Computed values

SevenNet-l3i5 (machine-learned potential) run on orthorhombic NbRuIrCo in Pmmm finished: formation energy = -0.31 eV per atom
M06-SX run on cubic MgScPtAu in F-43m, on the lattice of MgScPtCu finished: calculated bandgap = 0.00 eV
r²SCAN run on alpha-TeO2 in P41212, -1% biaxial strain in the (110) plane finished: cell parameter a = 4.823 Å, c = 7.626 Å, density = 5.976 g/cm^3, ⟨d_NN⟩ = 1.886 Å, shortest bond length from O to its first coordination sphere = 1.886 Å, longest center-to-vertex distance in the O coordination polyhedron = 2.127 Å [observed: unstrained TeO2 (paratellurite, P41212): density 6 g/cm³ (293 K); unstrained TeO2 (tetragonal, P41212): a = 4.8 Å]
PET-MAD-S 1.6 (machine-learned potential) run on monoclinic Ga3AlPBiAs2 in Pm finished: transverse sound velocity v_t of the polycrystalline aggregate = 2.647 km s⁻¹, Debye characteristic temperature from elastic data = 302.4 K
HSE run on Ta2MoRh in P4/mmm (remark: doubtful: differences from other cells or methods may come from unequal k-meshes, smearings or other settings; without LO-TO splitting) finished: highest Γ-point phonon frequency = 257 cm⁻¹
r²SCAN run on Al7NP3As3 in R3m finished: orientationally averaged effective hole mass (harmonic average) = 0.348 m0
GFN1-xTB (tight binding) run on tetragonal ordered Sn0.125Ge0.125Si0.75 in P-42m, -1.2% biaxial strain in the (001) plane finished: calculated bandgap = 0.00 eV
OFR2 run on rhombohedral ordered In0.75Al0.25Bi in R3m finished: volume per atom = 36.0 Å3/atom
GGA-PBEsol run on cubic lithium hexahydridoplatinate(IV) in Fm-3m, +1.2% biaxial strain in the (001) plane (remark: without LO-TO splitting) finished: highest Γ-point phonon frequency = 2134 cm⁻¹
HISS run on R-Nb2O5 in C2/m, -3% uniaxial strain along [001], other dimensions held finished: calculated E_g^dir = 5.098 eV, E(ε) − E(0) = 12.65 meV atom⁻¹, applied uniaxial stress (σ > 0 for tension) = -10.90 GPa [observed: unstrained Nb2O5 (orthorhombic, Pbam): band gap 3.5 eV]
HSE run on monoclinic Y2ZnIn3 in Cm (remark: doubtful: it includes the strain energy of another functional's geometry) finished: formation energy = -0.53 eV per atom
HSE run on monoclinic Pb3Zn2STe4 in Cm finished: calculated E_g^dir = 1.433 eV, orientationally averaged effective hole mass (harmonic average) = 0.729 m0
r2SCAN+D3(BJ) run on tetragonal bismuth oxytelluride in I4/mmm, +2% uniaxial strain along [001] finished: volume per atom = 20.2 Å3/atom
GGA-PBEsol run on tetragonal Ti3WAl2 in P4/mmm finished: K_0 = 140 GPa
GGA-PBEsol run on orthorhombic Mg5Y in Cmmm finished: min. optical phonon freq. at Γ (imag. as negative) = 140.8 cm⁻¹
LAK run on tetragonal MgZr2Rh in P4mm, at 1.5 GPa finished: electronic density of states near the Fermi level (within about 0.2 eV) = 0.470 states/eV per atom, average Fermi velocity = 4.086 10⁵ m/s
HSE run on rhombohedral InGaO3 in R3c, +0.75% biaxial strain in the (0001) plane finished: calculated E_g^dir = 3.416 eV [observed: unstrained InGaO3 (β-Ga2O3 type, C2/m): band gap 3.3 eV (approximate)]
PET-OMAD-S (machine-learned potential) run on TiMo2CN2 in I4mm finished: formation energy = -0.72 eV per atom
HSE run on orthorhombic SrMgZn2H4F4 in Cmmm finished: density = 3.649 g/cm^3, ⟨d_NN⟩ = 1.864 Å, cell parameter a = 5.692 Å, b lattice parameter = 7.093 Å, c = 7.275 Å, average distance between F and its 2 nearest neighbours = 2.224 Å
GGA-PBEsol run on orthorhombic Ni5Al3 in Cmmm, +3% biaxial strain in the (010) plane (remark: without LO-TO splitting) finished: highest Γ-point phonon frequency = 375 cm⁻¹
HSE06+BSE run on trigonal BaZrAs2O8 in P-3 finished: binding energy of the lowest Q = 0 exciton = 1.065 eV, lowest dipole-allowed exciton energy = 4.976 eV, 589 nm refractive index with excitonic contributions included = 1.884
GGA-PBEsol run on Heusler Ni2ZnGe finished: volume per atom = 11.7 Å3/atom
r²SCAN run on CaLuGaSi in Amm2 (remark: doubtful) finished: average Fermi velocity = 3.106 10⁵ m/s
MACE-MPA-0 (machine-learned potential) run on Ta5Ti3C4 in Cm (remark: doubtful: the cell is unstable against strain in DFT) finished: G_H = 90.53 GPa, E_Hill = 238.8 GPa, ν_VRH = 0.319, polycrystalline longitudinal sound velocity = 5.518 km s⁻¹, transverse sound velocity v_t of the polycrystalline aggregate = 2.845 km s⁻¹, Debye characteristic temperature from elastic data = 397.7 K
r2SCAN+D3(BJ)-ATM run on rhombohedral BiAs3S2Te4 in R3m, on the lattice of BiSb3S2Te4 finished: calculated bandgap = 0.37 eV
HSE run on tetragonal CuGaI4 in I-4, at 0.5 GPa (remark: without LO-TO splitting) finished: highest Γ-point phonon frequency = 219 cm⁻¹
r2SCAN+SOC run on tetragonal ordered ZrAl0.5In0.5 in I4/mmm, on the lattice of Zr2ZnIn finished: electronic density of states near the Fermi level (within about 0.2 eV) = 0.627 states/eV per atom, average Fermi velocity = 4.813 10⁵ m/s
r²SCAN run on cubic LaNi4In in F-43m (remark: without LO-TO splitting) finished: highest Γ-point phonon frequency = 253 cm⁻¹
optPBE-vdW run on SnGe2Pb2 in Cm finished: electronic density of states near the Fermi level (within about 0.2 eV) = 0.235 states/eV per atom
rVV10 run on MnSe2 in P63/mmc (remark: not the ground state; doubtful: it relaxed to a cell whose proportions differ from the given one's by over 8%) finished: min. optical phonon freq. at Γ (imag. as negative) = 22.26 cm⁻¹
HISS run on wurtzite CdSe in P63mc finished: calculated bandgap = 1.97 eV [observed: band gap 1.74 eV (300 K)]
LDA run on Ga4NP2As in R3m, at 6 GPa finished: volume per atom = 17.1 Å3/atom